First-principles data

gas-phase reaction Mo((CH3)3CN)2(N(CH3)2)2 + SiH3OH → Mo((CH3)3CNH)((CH3)3CN)(N(CH3)2)2(OSiH3), second reactant: a molecular model of a lone silanol, in its smallest model; surface modeled: silica by ωB97X-D3(BJ) -> Hirshfeld atomic charge q(Mo) in the product 0.84 e